First-principles data

1. amorphous La2Si2O7, one triplet O2 molecule: PBE0-D3(BJ) on r2SCAN+rVV10 geometries (remark: not checked against measurements; a learned potential made the glass; the search can miss sites where the gas takes an electron or reacts) ΔE_sol (free gas → lowest-energy site, negative if exothermic, median over 5 cells) 0.42 eV
2. interstitial B at the coincidence interface of tetragonal MoSi2(110) with O-terminated α-quartz SiO2(0001), one solute atom per 1.59 nm², matched at 9:7 surface cells, rotated by 19°, SiO2 strained by 4.4% and 4%: r²SCAN (remark: this method missed its lab check; an idealized interface, with no sites tried inside the SiO2; the partner has distorted; the conductor would break within itself first; the fracture surfaces are metastable; the bare oxygen-rich face may have a lower form) Rice-Wang embrittlement energy per solute atom, signed negative for embrittlers and positive for cohesion enhancers, solute ending up on the MoSi2 fracture surface -0.32 eV, change in ideal work of separation per unit area on solute segregation, solute remaining on the MoSi2 surface -0.03 J/m²
3. (EtCp)Rh(CO)2 + HCl gas-phase protolysis to RhCl(CO)2 + EtCpH, EtCpH: 1-ethylcyclopentadiene: transition-state theory with Eckart tunneling on ωB97M-V//ωB97X-D3(BJ) (remark: this method missed its lab check on rates) log10 of the bimolecular rate constant in cm³/(molecule·s) at 100 °C (high-pressure limit) -27.8, log10 of the bimolecular rate constant in cm³/(molecule·s) at 200 °C (high-pressure limit) -24.8, log10 of the bimolecular rate constant in cm³/(molecule·s) at 300 °C (high-pressure limit) -22.8, log10 of the bimolecular rate constant in cm³/(molecule·s) at 400 °C (high-pressure limit) -21.4
4. reaction Ru(Me-amd)2(CO)2* → Ru(Me-amd)2(CO)* + CO* on Al/Ru-terminated RuAl(110), Me-amd: N,N'-dimethylacetamidinate: rev-vdW-DF2 (remark: the barrier may be too low, as DFT didn't follow the whole path) d(Ru–C) at the transition state for the bond being cleaved 2.43 Å, magnitude of the TS imaginary frequency with the slab atoms held fixed 80 cm⁻¹, q_Bader(ads) at the TS -1.62 e, zero-point energy contribution to the forward activation barrier -0.02 eV
5. the reaction Si2H6* → SiH3SiH2* + H* on Si-terminated MnP-type RhSi(011) (axes b < a < c): harmonic transition-state theory on rev-vdW-DF2 (remark: this method missed its lab check on barriers; an adsorbate has partly split; further bonds break past the saddle) lg(k_rev/s⁻¹) at 300 °C, site-normalised, unit coverages 4.2
6. an N vacancy near the interface of pseudomorphic Al0.5Ga0.5N on GaN(0001), 0.9 Å into the GaN from interface 2, the N face, (000-1), of GaN against Al0.5Ga0.5N, at a site bonded to 1 Al + 3 Ga: r²SCAN (remark: one site in one model; the same calculation in HSE06 missed its lab check) effective correlation energy U for defect charge q = +2 -0.14 eV, effective correlation energy U for defect charge q = +1 2.62 eV, effective correlation energy U for defect charge q = 0 0.26 eV
7. a C dangling bond (backed by three Si) near the interface of SiO2 on the polar faces of 4H-SiC (model 4), 0.9 Å into the 4H-SiC from interface 2, the C face, (000-1), of 4H-SiC against SiO2: TASK (remark: one site in one model; the same calculation in HSE06 failed its lab check) ε(0/-1) − E_VBM, 4H-SiC 1.30 eV
8. CH2CH* → CH2* + CH* on the Mo/Si-terminated tetragonal MoSi2(110) surface: harmonic transition-state theory on RPBE//rev-vdW-DF2 log10 of the forward rate constant in s⁻¹ at 200 °C 2.8, log10 of the forward rate constant in s⁻¹ at 300 °C 4.5, log10 of the forward rate constant in s⁻¹ at 400 °C 5.8, lg(k_rev/s⁻¹) at 300 °C, site-normalised, unit coverages -0.7
9. amorphous HfO2 layer between (001)-oriented TaN electrodes with an additional 4.8 oxygen atoms per square nanometre, added O atom (bonded to 4 Ta at 1.99 to 2.07 Å; 3.2 Å into the electrode from the electrode's outer plane) at interstitial O (3.2 Å into the electrode from the electrode's outer plane) in a stack: r²SCAN (remark: one small model of the interface; the stack has a lower, rebuilt form; includes a wider rearrangement of the stack) ground-state Bader charge of O -1.27 e
10. amorphous Ga-Zn oxide (Ga:Zn = 1:1), O atom (bonded to 2 Ga and 1 Zn; 3.32 Å from the defect) at an O vacancy (charge +2; the missing O was bonded to 2 Ga and 1 Zn; nearest metals Zn at 2.5 Å, Ga at 2.9 Å, Ga at 2.9 Å, Zn at 2.9 Å and Ga at 3.1 Å): HSE06 on r2SCAN geometries (remark: such values missed their lab check; a learned potential made the glass; includes a lasting rearrangement of the glass) ¹⁷O quadrupolar coupling constant C_Q 4.63 MHz
11. monoclinic HfO2(-111) chlorinated to 2.3 terminal and 6.9 bridging Cl per nm², C atom (bonded to 3 H and O) of intact adsorbed MeOH, coverage 0.76 per nm²: PBEsol ΔSCF on r2SCAN+rVV10 geometries (remark: not checked against measurements) BE(C 1s) − BE(1s of C bonded to 3 H and O in gaseous MeOH) -0.28 eV
12. bare Ag(111) surface, ordered monolayer of the amine C4H11N (R-NH2 → RNH2*, R = butyl), 3.97 molecules per nm², 2 per cell: BEEF-vdW on rev-vdW-DF2 geometries (remark: this kind of calculation missed its lab check; such changes were mostly too negative; not every molecule is bonded to the surface) overlayer-induced change in work function ΔW -1.47 eV
13. N_O near the SiO2/Al0.25Ga0.75N polar-face interfaces, 5.5 Å into the amorphous SiO2 from interface 2, the N face, (000-1), of Al0.25Ga0.75N against SiO2, at a site bonded to 2 Si, Fermi level at the VBM of Al0.25Ga0.75N, against N2 molecules and O2 molecules: r²SCAN (remark: one site in one model; its depth differs with its charge; not checked against measurements) E_form(q = -1) 7.51 eV
14. surface reaction AlH(CH3)2(ads) → Al(CH3)2(ads) + H(ads) on Al/Ir-terminated IrAl(110) initially covered with 7.8 Cl adatoms per nm², 1.02 nm² cell: harmonic transition-state theory on r2SCAN+rVV10//rev-vdW-DF2 (remark: the same calculation in rev-vdW-DF2 missed its lab check on clean surfaces' barriers; the saddle has no imaginary mode on a rigid slab; the layer rearranges into a higher form than its reference, and a lower one may exist; any barrier to entering the layer is left out; the saddle is mainly another motion than the bond's breaking) common logarithm of the reaction probability per surface collision from the gas phase at 300 °C, layer blocking not included 0.0
15. cubic magnesium monoxide (MgO) (Fm-3m, cubic), N–N complex (NO–NO), charge -1, spin 1/2, about D2h symmetry, nucleus: O with 6 Mg at 2.07 to 2.11 Å, 3.02 Å from the atom with the most spin, mean of 4 alike: r2SCAN on HSE06 geometries (remark: in a test radical the isotropic part was over 25% off the all-electron value) ¹⁷O Fermi contact term 1.27 MHz, anisotropic part b of the ¹⁷O hyperfine interaction (A∥ = a_iso + 2b) -0.07 MHz
16. dissociation of adsorbed Al(C2H5)3Cl into adsorbed Al(C2H5)2Cl and C2H5 on Al/Cu-terminated η2-CuAl(001) (axis setting b < c < a): RPBE//rev-vdW-DF2 activation energy from the adsorbed reactant 0.58 eV
17. P at the Σ13 (320)[001] STGB in fcc Cu, one solute atom per 0.69 nm²: RPBE (remark: only its sign in r2SCAN was checked against measurements) change in Griffith work of interfacial separation per solute atom (Rice-Wang, negative if embrittling), solute kept at the site where cleavage finds it -0.40 eV
18. low-k organosilicate glass (SiCOH) with a 1:3 CH3:Si ratio (Si30C10O55H30 supercell), reaction Si-CH3 + HBr → Si-Br + CH4 of one molecule with one Si-CH3 bond, mean over 3 typical bonds: r2SCAN on r2SCAN+rVV10 geometries (remark: barely checked against measurements; the glass is a bond-switching model; probably about 0.2 eV too low, to judge by coupled cluster on molecules) transition-state energy relative to the gas-phase molecule and pristine glass 1.99 eV, activation energy relative to the molecule's lowest-energy state next to the bond 1.81 eV
19. surface reaction CH3CHCH3* → CH3CCH3* + H* over θ-CuAl2(101) (Al/Cu termination): r2SCAN+rVV10//rev-vdW-DF2 (remark: not checked against measurements) energy of reaction with all species adsorbed separately 0.58 eV
20. perovskite BaZrO3 with 2 Nb for Zr and 1 Ba vacancy in 8 formula units, lowest arrangement found, stress-free, space group R-3m, pseudocubic axes a ≤ b ≤ c, single domain at 0 K and fixed strain: r2SCAN+rVV10 with PBEsol's Born charges and ε∞ (remark: not checked against measurements) ΔD/(ε_0 ΔE) along c between E = ±1 MV/cm 73.0, P_ind along c (E = 1 MV/cm) 6.38 μC cm⁻², stored energy density at 1 MV/cm along the c axis 3.04 J/cm³
21. wurtzite GaN (P63mc), Cd on Ga's site next to P on N's site, charge 0, spin 1/2, about Cs symmetry, nucleus: Ga with 3 N at 1.92 to 1.93 Å and 1 P at 2.23 Å, 2.23 Å from the atom with the most spin: PBEsol on HSE06 geometries nuclear quadrupole coupling constant (NQCC) of gallium-69 11.2 MHz, spin-up minus spin-down electron count in the atom's Voronoi cell 0.007 electrons
22. amorphous Ga-Zn-O with Ga:Zn = 1:5, O atom (neighbours Zn at 1.94 Å (which has 4 O), Zn at 1.97 Å (4 O), Zn at 1.98 Å (4 O), Zn at 2.05 Å (3 O); 2.85 Å from the defect) at an O vacancy (charge 0; the missing O was bonded to 4 Zn; nearest metals Zn at 1.3 Å, Zn at 1.7 Å, Zn at 1.8 Å, Zn at 2.9 Å and Zn at 3.5 Å), 1 eV broadening, energy scale calibrated to ZnO's measured peak: LAK with a full core hole on r2SCAN geometries (remark: such values missed their lab check; a learned potential made the glass) photon energy at which the O K-edge absorption cross section first reaches 0.25 Mb 531.94 eV, spectral centroid E_c of the oxygen K-edge absorption in the range 528 to 548 eV 538.62 eV, X-ray absorption peak energy E_p (O K edge, 1st of 2 peaks) 534.6 eV, energy of the 2nd of 2 maxima in the oxygen K-edge X-ray absorption spectrum 543.6 eV
23. cubic Y2O3 (Ia-3), Sn on Y's site, on the Y site with 6 O neighbours at a mean 2.28 Å, net spin 0 μB at charge -1 and 1 μB at charge -2: DD-r2SCAN (remark: one charge is never the lowest (negative U); from an extrapolated curve; such barriers missed their lab check, and real ones can be far lower) classical electron-capture energy barrier from the crossing of the configuration-coordinate curves, initial charge -1 0.13 eV, activation barrier for capture of an electron at charge -1, Marcus model 0.11 eV
24. F on O's site in amorphous In-Ga-Zn oxide (In:Ga:Zn = 5:1:3), Fermi level at the conduction band minimum, against ½F2 and ½O2: HSE06 (relaxed in HSE06) (remark: a learned potential made the glass; not checked against measurements; some sites trap no further electrons) σ(E_f) over sites, q = +1 0.37 eV